Computed values

| Compound | Space group | Theory | Vibrational frequency with the highest IR intensity [cm⁻¹] | Infrared intensity I_IR of the strongest IR-active phonon [km/mol] | Total integrated IR intensity [km/mol] | Highest polar LO phonon frequency [cm⁻¹] |
|---|---|---|---|---|---|---|
| Sr3Te4O11 | P-1 | r²SCAN | 554 | 1556 | 11082 | 794 |